First-principles data

## HfRuPtSi2 (I-4m2)
HISS results
DOS near E_F (about ±0.4 eV): 0.262 states/eV per atom

## In2SeS (Pmn21), (110) surface plane, 7.6 Å slab
HISS+SOC results
ionization energy: 6.3 eV

## Hf2CrSi2 (P4/mbm)
PBEsol results
DOS near E_F (about ±0.4 eV): 0.548 states/eV per atom

## Y2HfO5 (C2/c), neutral V_O (site 3 of 3), 32 atoms/cell
LC-ωPBE results
remark: doubtful
computed widest gap in the density of states around E_F: 7.076 eV